First-principles data

Compound; Method; Remark; Result
S0.85As0.09Se0.06 glass; r²SCAN+rVV10; a learned potential made the glass; "harmonic heat capacity at 100 K 0.348 J/g·K; harmonic heat capacity at 150 K 0.442 J/g·K; harmonic heat capacity at 200 K 0.504 J/g·K; harmonic heat capacity at 250 K 0.543 J/g·K; harmonic heat capacity at 300 K 0.569 J/g·K; harmonic heat capacity at 400 K 0.599 J/g·K"
silicon yttrium boron oxynitride glass (Si0.68Y0.2B0.12O0.566N0.849); r²SCAN+rVV10; a learned potential made the glass; "harmonic heat capacity at 100 K 0.194 J/g·K; harmonic heat capacity at 150 K 0.320 J/g·K; harmonic heat capacity at 200 K 0.432 J/g·K; harmonic heat capacity at 250 K 0.527 J/g·K; harmonic heat capacity at 300 K 0.607 J/g·K; harmonic heat capacity at 400 K 0.726 J/g·K"
amorphous Mo59Ta29Ni12; r²SCAN; "a learned potential made the glass; some cells are partly ordered"; "harmonic heat capacity at 100 K 0.143 J/g·K; harmonic heat capacity at 150 K 0.176 J/g·K; harmonic heat capacity at 200 K 0.191 J/g·K; harmonic heat capacity at 250 K 0.199 J/g·K; harmonic heat capacity at 300 K 0.204 J/g·K; harmonic heat capacity at 400 K 0.208 J/g·K"
Sn0.74Hf0.26Ox glass; r²SCAN+rVV10; a learned potential made the glass; "harmonic heat capacity at 500 K 0.401 J/g·K; harmonic heat capacity at 600 K 0.414 J/g·K"
Ti0.91Bi0.09O1.96 glass; r²SCAN+rVV10; a learned potential made the glass; "harmonic heat capacity at 100 K 0.215 J/g·K; harmonic heat capacity at 150 K 0.345 J/g·K; harmonic heat capacity at 200 K 0.448 J/g·K; harmonic heat capacity at 250 K 0.525 J/g·K; harmonic heat capacity at 300 K 0.582 J/g·K; harmonic heat capacity at 400 K 0.656 J/g·K"
hafnium zirconium oxynitride glass (Hf0.53Zr0.47O1.333N0.444); r²SCAN+rVV10; a learned potential made the glass; "harmonic heat capacity at 500 K 0.376 J/g·K; harmonic heat capacity at 600 K 0.388 J/g·K"
amorphous 36.7Ta2O5–30Al2O3–21.7HfO2–11.7SiO2 (mol%); r²SCAN+rVV10; a learned potential made the glass; "harmonic heat capacity at 500 K 0.442 J/g·K; harmonic heat capacity at 600 K 0.462 J/g·K"
Si0.95Ca0.05O1.95 glass; r²SCAN+rVV10; a learned potential made the glass; "harmonic heat capacity at 500 K 0.963 J/g·K; harmonic heat capacity at 600 K 1.03 J/g·K"
Te0.57Ge0.23Sn0.14Si0.06 glass; r²SCAN+rVV10; a learned potential made the glass; "harmonic heat capacity at 100 K 0.182 J/g·K; harmonic heat capacity at 150 K 0.205 J/g·K; harmonic heat capacity at 200 K 0.215 J/g·K; harmonic heat capacity at 250 K 0.220 J/g·K; harmonic heat capacity at 300 K 0.224 J/g·K; harmonic heat capacity at 400 K 0.227 J/g·K"
Te0.78Sb0.22 glass; r²SCAN+rVV10; a learned potential made the glass; "harmonic heat capacity at 500 K 0.196 J/g·K; harmonic heat capacity at 600 K 0.196 J/g·K"
Sn0.31Zn0.3Mg0.24Ga0.15O1.39 glass; r²SCAN+rVV10; a learned potential made the glass; "harmonic heat capacity at 500 K 0.563 J/g·K; harmonic heat capacity at 600 K 0.581 J/g·K"
B-N-Si glass (15 at.% N and 10 at.% Si, balance B, density 2.677 g/cm³); r²SCAN+rVV10; a learned potential made the glass; "harmonic heat capacity at 500 K 1.42 J/g·K; harmonic heat capacity at 600 K 1.54 J/g·K"
Zn0.66Si0.22Ga0.12O1.28 glass; r²SCAN+rVV10; a learned potential made the glass; "harmonic heat capacity at 500 K 0.635 J/g·K; harmonic heat capacity at 600 K 0.659 J/g·K"
amorphous In81Ge19 oxide; r²SCAN+rVV10; a learned potential made the glass; "harmonic heat capacity at 500 K 0.441 J/g·K; harmonic heat capacity at 600 K 0.454 J/g·K"
Bi0.28Ti0.07Te0.65O1.86 glass; r²SCAN+rVV10; a learned potential made the glass; "harmonic heat capacity at 100 K 0.168 J/g·K; harmonic heat capacity at 150 K 0.226 J/g·K; harmonic heat capacity at 200 K 0.270 J/g·K; harmonic heat capacity at 250 K 0.301 J/g·K; harmonic heat capacity at 300 K 0.324 J/g·K; harmonic heat capacity at 400 K 0.354 J/g·K"
Al0.49Y0.29Hf0.22O1.61 glass; r²SCAN+rVV10; a learned potential made the glass; "harmonic heat capacity at 500 K 0.544 J/g·K; harmonic heat capacity at 600 K 0.566 J/g·K"
Hf0.72Si0.28Ox glass; r²SCAN+rVV10; a learned potential made the glass; "harmonic heat capacity at 500 K 0.383 J/g·K; harmonic heat capacity at 600 K 0.399 J/g·K"
Ge0.43Se0.4Si0.17 glass; r²SCAN+rVV10; a learned potential made the glass; "harmonic heat capacity at 100 K 0.224 J/g·K; harmonic heat capacity at 150 K 0.279 J/g·K; harmonic heat capacity at 200 K 0.310 J/g·K; harmonic heat capacity at 250 K 0.328 J/g·K; harmonic heat capacity at 300 K 0.339 J/g·K; harmonic heat capacity at 400 K 0.351 J/g·K"
Te0.6As0.2S0.13Se0.07 glass; r²SCAN+rVV10; a learned potential made the glass; "harmonic heat capacity at 500 K 0.243 J/g·K; harmonic heat capacity at 600 K 0.244 J/g·K"
Si-C glass (9 at.% C, balance Si, density 2.411 g/cm³); r²SCAN+rVV10; a learned potential made the glass; "harmonic heat capacity at 500 K 0.848 J/g·K; harmonic heat capacity at 600 K 0.872 J/g·K"
Si0.66Al0.34O1.83 glass; r²SCAN+rVV10; a learned potential made the glass; "harmonic heat capacity at 500 K 0.984 J/g·K; harmonic heat capacity at 600 K 1.05 J/g·K"
silicon-boron-hydrogen glass (39 at.% Si, 45 at.% B and 16 at.% H, density 1.946 g/cm³); r²SCAN+rVV10; a learned potential made the glass; "harmonic heat capacity at 100 K 0.275 J/g·K; harmonic heat capacity at 150 K 0.468 J/g·K; harmonic heat capacity at 200 K 0.641 J/g·K; harmonic heat capacity at 250 K 0.790 J/g·K; harmonic heat capacity at 300 K 0.913 J/g·K; harmonic heat capacity at 400 K 1.09 J/g·K"
Te0.47Sb0.3Ga0.23 glass; r²SCAN+rVV10; a learned potential made the glass; "harmonic heat capacity at 100 K 0.176 J/g·K; harmonic heat capacity at 150 K 0.199 J/g·K; harmonic heat capacity at 200 K 0.208 J/g·K; harmonic heat capacity at 250 K 0.213 J/g·K; harmonic heat capacity at 300 K 0.215 J/g·K; harmonic heat capacity at 400 K 0.218 J/g·K"
glassy Ni0.67Ca0.16P0.12W0.05; r²SCAN; a learned potential made the glass; "harmonic heat capacity at 500 K 0.412 J/g·K; harmonic heat capacity at 600 K 0.416 J/g·K"
amorphous Zr61Al39 oxynitride with 44% N; r²SCAN+rVV10; a learned potential made the glass; "harmonic heat capacity at 100 K 0.176 J/g·K; harmonic heat capacity at 150 K 0.285 J/g·K; harmonic heat capacity at 200 K 0.376 J/g·K; harmonic heat capacity at 250 K 0.446 J/g·K; harmonic heat capacity at 300 K 0.499 J/g·K; harmonic heat capacity at 400 K 0.568 J/g·K"
Se0.48As0.31Ge0.12Sb0.09 glass; r²SCAN+rVV10; a learned potential made the glass; "harmonic heat capacity at 500 K 0.303 J/g·K; harmonic heat capacity at 600 K 0.305 J/g·K"
silicon yttrium lanthanum oxynitride glass (Si0.71Y0.2La0.09O1.087N0.512); r²SCAN+rVV10; a learned potential made the glass; "harmonic heat capacity at 500 K 0.703 J/g·K; harmonic heat capacity at 600 K 0.744 J/g·K"
ZnSnInOx glass (Zn:Sn:In = 63:22:15); r²SCAN+rVV10; a learned potential made the glass; "harmonic heat capacity at 100 K 0.199 J/g·K; harmonic heat capacity at 150 K 0.286 J/g·K; harmonic heat capacity at 200 K 0.351 J/g·K; harmonic heat capacity at 250 K 0.398 J/g·K; harmonic heat capacity at 300 K 0.432 J/g·K; harmonic heat capacity at 400 K 0.473 J/g·K"
amorphous Fe76P24; r²SCAN; a learned potential made the glass; "harmonic heat capacity at 100 K 0.249 J/g·K; harmonic heat capacity at 150 K 0.346 J/g·K; harmonic heat capacity at 200 K 0.400 J/g·K; harmonic heat capacity at 250 K 0.431 J/g·K; harmonic heat capacity at 300 K 0.450 J/g·K; harmonic heat capacity at 400 K 0.471 J/g·K"
Si0.77Al0.13La0.1O1.89 glass; r²SCAN+rVV10; "a learned potential made the glass; the cells have voids"; "harmonic heat capacity at 500 K 0.830 J/g·K; harmonic heat capacity at 600 K 0.882 J/g·K"
zirconium aluminum oxynitride glass (Zr0.77Al0.23O1.191N0.463); r²SCAN+rVV10; a learned potential made the glass; "harmonic heat capacity at 100 K 0.174 J/g·K; harmonic heat capacity at 150 K 0.280 J/g·K; harmonic heat capacity at 200 K 0.364 J/g·K; harmonic heat capacity at 250 K 0.428 J/g·K; harmonic heat capacity at 300 K 0.476 J/g·K; harmonic heat capacity at 400 K 0.537 J/g·K"
amorphous Sn71Mg29 oxide; r²SCAN+rVV10; a learned potential made the glass; "harmonic heat capacity at 100 K 0.167 J/g·K; harmonic heat capacity at 150 K 0.259 J/g·K; harmonic heat capacity at 200 K 0.332 J/g·K; harmonic heat capacity at 250 K 0.387 J/g·K; harmonic heat capacity at 300 K 0.427 J/g·K; harmonic heat capacity at 400 K 0.478 J/g·K"